{"formula": "amorphous InGaZnO4 of low density (5.53 g/cm³)", "case": "Zn atom (neighbours O at 1.88, 1.92 and 1.93 Å; nearest metal In at 3.09 Å; 2.01 Å from the defect) at an O vacancy (charge +1; the missing O was bonded to 1 In, 1 Ga and 2 Zn; nearest metals Ga at 1.8 Å, Zn at 2.0 Å, In at 2.3 Å, Zn at 2.6 Å and Ga at 3.5 Å)", "xc": "r2SCAN", "remark": "not checked against measurements; a learned potential made the glass; the isotropic part lacks core polarization; this form is never the stable one in HSE06", "isotropic ⁶⁷Zn hyperfine coupling [MHz]": 136, "principal ⁶⁷Zn hyperfine value (smallest in size) [MHz]": 129, "principal ⁶⁷Zn hyperfine value (middle in size) [MHz]": 130, "principal ⁶⁷Zn hyperfine value (largest in size) [MHz]": 149}